Simulation summary

Ag2B2TeSe3 in P1, No. 1; DFT-r2SCAN; electron effective mass: 0.34 m₀
HgZn2Te3 in I-4m2, No. 119; DFT-r2SCAN; electron effective mass: 0.07 m₀
Mg2SnGe2O8 in C2/m, No. 12; HSE12s; electron effective mass: 0.34 m₀
Ac4O4BrCl3 in I4mm, No. 107; DFT (LDA); electron effective mass: 0.52 m₀
Cs3K2NaP3H3 in R3, No. 146; DFT-r2SCAN; electron effective mass: 0.37 m₀
AgBS2 in P2_1, No. 4; DFT-PBEsol; electron effective mass: 1.46 m₀
BeZnMg6S8 in Amm2, No. 38; SG4; electron effective mass: 0.25 m₀
Al6NP3As2 in Pm, No. 6; DFT-r2SCAN; electron effective mass: 0.23 m₀
Co2Se2BrCl in P-1, No. 2; r²SCAN+rVV10 (remark: doubtful); electron effective mass: 0.70 m₀
Rb2TeO2F4 in C2/m; DFT-r2SCAN; electron effective mass: 0.82 m₀
BaCuSbTe3 in P2_1/m, No. 11; DFT-PBEsol; electron effective mass: 0.19 m₀
Cs2BeO2 in C2/m; SG4; electron effective mass: 0.40 m₀
Mg2Nb2O7 in C2/m, No. 12; r²SCAN+rVV10; electron effective mass: 1.95 m₀
AgZn2AlSe4 in I-42m, No. 121; DFT-PBEsol; electron effective mass: 0.10 m₀
CdAt2 in C2/m, No. 12; rVV10; electron effective mass: 0.10 m₀
Cs3Ag2Cl3Br2 in I4/mmm, No. 139; BEEF-vdW; electron effective mass: 0.34 m₀
Na2TlPS4 in I-42m, No. 121; DFT-PBEsol (remark: doubtful); electron effective mass: 1.12 m₀
LaYSc2O8 in Cm; r²SCAN-L; electron effective mass: 2.03 m₀
SnTeS4 in Pmn2_1, No. 31, isolated sheet, 2 layers; HSE06+D3(BJ) (remark: doubtful); electron effective mass: 0.42 m₀
Ag4SiSe4 in Cm, No. 8; HISS; electron effective mass: 0.23 m₀
WMoSeTe3 in Pmn2_1, No. 31; rVV10; electron effective mass: 0.59 m₀
K3HSe2O8 in C2/m, No. 12; vdW-DF-cx; electron effective mass: 0.64 m₀
Pb4SnSe5 in C2/m, No. 12; N12 (remark: doubtful: the gap is so narrow that the bands may be inverted); electron effective mass: 0.11 m₀
ZrSe2 in R-3m, sheet, 4 layers; r²SCAN+D3(BJ)-ATM (remark: doubtful); electron effective mass: 0.39 m₀
CsKAcBiTe4 in P2/m, No. 10; DFT-HSE06 (remark: doubtful); electron effective mass: 0.25 m₀
BiSbGe2O7 in C2, No. 5; DFT-PBEsol; electron effective mass: 0.48 m₀
Mg2CdSe2Te in Cmc2_1, No. 36; HLE16; electron effective mass: 0.27 m₀
AgZnPS4 in I-4, No. 82; DFT-r2SCAN (remark: doubtful); electron effective mass: 2.05 m₀
KIrF6 in R-3m, No. 166; DFT-r2SCAN (remark: doubtful); electron effective mass: 6.19 m₀
NaAlI4 in I-4; DFT (LDA); electron effective mass: 0.43 m₀
Sc3BiS6 in P2_1/m, No. 11; r²SCAN+rVV10; electron effective mass: 1.14 m₀
Ba3SrNb2O9 in P-3m1, No. 164; vdW-DF-C09 (remark: doubtful: the result may have an error that comes from the set-up or the analysis); electron effective mass: 0.74 m₀